{"compound": "(100) tetragonal Nb2Rh surface", "space_group": "I4/mcm", "system": "12.4 Å film", "method": "HSE06", "N(E) within ~0.2 eV of EF [states/eV per atom]": 0.839}
{"compound": "Zr3Mn3Ge2Si", "system": "slab cut parallel to the (10-10) plane, about 11 Å thick (on the ordered crystal's own axes), with Ga for the outermost Ge", "method": "r2SCAN", "N(E) within ~0.2 eV of EF [states/eV per atom]": 0.563, "spin polarization ratio near the Fermi energy [%]": 3.50, "maximum local spin moment [μ_B]": 3.348}
{"compound": "(100) tetragonal LaCoBN surface", "space_group": "P4/nmm", "system": "16.6 Å film", "method": "BLYP", "N(E) within ~0.2 eV of EF [states/eV per atom]": 0.263}
{"compound": "(010) orthorhombic TiRh surface", "space_group": "Cmcm", "system": "9.3 Å film", "method": "LDA (VWN)", "N(E) within ~0.2 eV of EF [states/eV per atom]": 0.815}
{"compound": "PdGa", "space_group": "P213", "system": "(001) surface, 9.8 Å film", "method": "PBEsol", "N(E) within ~0.2 eV of EF [states/eV per atom]": 0.305}
{"compound": "Nb2WMo", "space_group": "P4/mmm", "method": "LDA", "N(E) within ~0.2 eV of EF [states/eV per atom]": 0.589, "⟨vF⟩ [10⁵ m/s]": 7.498}
{"compound": "LaIrAl2", "space_group": "R3m", "system": "(11-20) surface, 10.9 Å film", "method": "LDA", "N(E) within ~0.2 eV of EF [states/eV per atom]": 0.579}
{"compound": "Ti3Ni3Ge2Si", "space_group": "P-62m", "system": "(10-10) surface, 21.3 Å film", "method": "LDA", "N(E) within ~0.2 eV of EF [states/eV per atom]": 0.803}
{"compound": "monoclinic Ta3Mo", "space_group": "P2_1/m", "method": "LDA", "N(E) within ~0.2 eV of EF [states/eV per atom]": 0.904}
{"compound": "rhombohedral YNi4Ga2Al", "space_group": "R-3m", "method": "HISS", "N(E) within ~0.2 eV of EF [states/eV per atom]": 0.321}
{"compound": "RbKPt2O4", "space_group": "Amm2", "method": "r2SCAN", "N(E) within ~0.2 eV of EF [states/eV per atom]": 0.572}
{"compound": "(110) tetragonal Ti2PdCu2 surface", "space_group": "P4/nmm", "system": "9.0 Å film", "method": "HSE06", "N(E) within ~0.2 eV of EF [states/eV per atom]": 0.490}